At the r2SCAN+rVV10 level, MoW3S4Se4 (space group P1) shows an energy of mixing from MoSSe and WSSe in the Cm structure of -1.71 meV/atom.